Computed values

At the r²SCAN level, Ag4Tl4S6TeSe in P1 (+3.6% uniaxial strain along [001]) shows an E_strain of 3.943 meV atom⁻¹ and a stress along the uniaxial loading direction (positive for tension) of 1.302 GPa.